First-principles data

DFT-PBEsol gives Ga2In2P3As (I-4m2) an energy relative to the ordered Cmm2 structure of 12.49 meV/atom.